Computed values

formula & case & functional & shortest bond from adsorbate O to surface Ru [Å] & C-H bond length within the adsorbate [Å] & C-O bond length within the adsorbate [Å] \\
\hline
CH3O adsorbed on a (0001) ruthenium surface already carrying 2.5 acetylacetonate groups per square nanometer & 1.59 nm² cell, acac: acetylacetonate & rev-vdW-DF2 & 2.16 & 1.10 & 1.42 \\